Computed values

With r²SCAN, we obtain for UHf₃C₄ [C2/m] a volumetric mass density of 12.86 g/cm³, an energy relative to competing phases of 29 meV per atom, a crystal binding energy relative to isolated atoms of 7.73 eV per atom and a DOS(EF) of 0.37 per eV per atom.
Experiment gives SiC (P63mc) a density of 3.21 g/cm³ (6H) and a cohesive energy of 6.34 eV per atom (6H). Calculations on moissanite-6H (SiC) with r²SCAN yield a volumetric mass density of 3.22 g/cm³, an energy relative to competing phases of -300 meV per atom and a crystal binding energy relative to isolated atoms of 6.44 eV per atom.
Calculations on Li2CuSbS4 [I-42m] with r2SCAN+rVV10 yield a volumetric mass density of 3.35 g/cm³, an energy relative to competing phases of 22 meV per atom and a crystal binding energy relative to isolated atoms of 3.54 eV per atom.
With r²SCAN, we obtain for RbBa₂Pt₈ [R3m] a volumetric mass density of 13.37 g/cm³, an energy relative to competing phases of 79 meV per atom, a crystal binding energy relative to isolated atoms of 5.09 eV per atom and a DOS(EF) of 0.34 per eV per atom.
Calculations on ScHf₇N₁₀ [Pm] with r²SCAN yield a volumetric mass density of 10.48 g/cm³, an energy relative to competing phases of 52 meV per atom, a crystal binding energy relative to isolated atoms of 7.23 eV per atom and a DOS(EF) of 0.19 per eV per atom.
With r²SCAN, we obtain for Be₁₃C₅N₂ [C2] a volumetric mass density of 2.51 g/cm³, an energy relative to competing phases of 30 meV per atom and a crystal binding energy relative to isolated atoms of 5.33 eV per atom.
With r²SCAN, we obtain for TaPt [Pmma] a volumetric mass density of 19.24 g/cm³, an energy relative to competing phases of 22 meV per atom, a crystal binding energy relative to isolated atoms of 7.49 eV per atom and a DOS(EF) of 0.46 per eV per atom.
Calculations on B₂₉C₁₄N₂₉ [Cm] with r2SCAN+rVV10 yield a volumetric mass density of 2.32 g/cm³, an energy relative to competing phases of 32 meV per atom and a crystal binding energy relative to isolated atoms of 7.07 eV per atom.
Calculations on ZnGa₂AlGeN₅ [P1] with r²SCAN yield a volumetric mass density of 5.57 g/cm³, an energy relative to competing phases of 35 meV per atom and a crystal binding energy relative to isolated atoms of 4.54 eV per atom.
Calculations on K3SnBS5 [P-1] with r2SCAN+rVV10 yield a volumetric mass density of 2.47 g/cm³ and a crystal binding energy relative to isolated atoms of 3.82 eV per atom.
Calculations on Na14LiCuSi16O16N16 [P1] (no spin) with r²SCAN yield a volumetric mass density of 2.98 g/cm³ and a crystal binding energy relative to isolated atoms of 5.26 eV per atom.
Calculations on LaBi8Fe7(BO3)16 [P-1] with r2SCAN+U yield a volumetric mass density of 5.86 g/cm³.
As measured, CoSb2 (P21/c) has a density of 8.34 g/cm³ (300 K). With r²SCAN, we obtain for CoSb₂ [P2₁2₁2] a volumetric mass density of 8.33 g/cm³, an energy relative to competing phases of 43 meV per atom, a crystal binding energy relative to isolated atoms of 3.36 eV per atom and a DOS(EF) of 0.18 per eV per atom.
With r2SCAN+rVV10, we obtain for Sn₂W₈Se₁₃S₁₆ [P1̄] a volumetric mass density of 6.19 g/cm³, an energy relative to competing phases of 42 meV per atom and a crystal binding energy relative to isolated atoms of 4.65 eV per atom.
When Ba3(PO4)2 (R-3m) is measured, the density is 5.25 g/cm³. Calculations on palmierite-type Ba₃(PO₄)₂ with r²SCAN yield a volumetric mass density of 5.22 g/cm³, an energy relative to competing phases of -144 meV per atom and a crystal binding energy relative to isolated atoms of 5.89 eV per atom.
Calculations on NiAu₁₇In₉Sn₉ [P31m] with r²SCAN yield a volumetric mass density of 11.46 g/cm³, an energy relative to competing phases of 7 meV per atom, a crystal binding energy relative to isolated atoms of 3.35 eV per atom and a DOS(EF) of 0.27 per eV per atom.